DFT results

When orthorhombic MgPd₅P₄ (space group Pmm2) is calculated with r2SCAN+rVV10, the formation energy is -0.4 eV atom⁻¹.

We ran r2SCAN on rhombohedral Na₃Mn₂P₃ (space group R3̄m) and found that its formation energy is -0.3 eV atom⁻¹.

We ran r2SCAN on monoclinic Ca₃LaAlAs₄ (space group P2₁/c) and found that its formation energy is -1.4 eV atom⁻¹.

When monoclinic AgCu₃S₈ (space group C2/m) is calculated with r2SCAN+rVV10, the formation energy is -0.2 eV atom⁻¹.

We ran r2SCAN on monoclinic Ca₃SnO₅ (space group P2₁/c) (spin-restricted) and found that its formation energy is -2.8 eV atom⁻¹.

We ran r2SCAN+rVV10 on orthorhombic Mn₃Se₂S (space group Cmc2₁) and found that its formation energy is -1.0 eV atom⁻¹.

When ZrTi2O6 (space group Pbcn) is calculated with r2SCAN+U, the formation energy is -3.5 eV atom⁻¹.

We ran r2SCAN on orthorhombic YW₄B (space group Cmcm) and found that its formation energy is 0.0 eV atom⁻¹.

We ran r2SCAN on monoclinic TaO₂ (space group P2₁/c) and found that its formation energy is -2.9 eV atom⁻¹.

We ran r2SCAN+rVV10 on orthorhombic LaAgMgSe₃ (space group Pnma) and found that its formation energy is -1.5 eV atom⁻¹.

We ran r2SCAN on orthorhombic CrMnFeC (space group Pna2₁) and found that its formation energy is 0.1 eV atom⁻¹.

We ran r2SCAN+U on rhombohedral SrFe₂O₅ (space group R3̄m) and found that its formation energy is -1.8 eV atom⁻¹.